DFT results

Within HSE06 on r2SCAN+rVV10 geometries, a free-standing (100) film of 8 cation layers cut from polar orthorhombic (Pca21) HfO2 (polar axis c, bare) (remark: not checked against measurements; the k-mesh can miss a band edge) is found to have an electron affinity E_vac − EC (bulk EC, avg. of both faces) of 2.64 eV.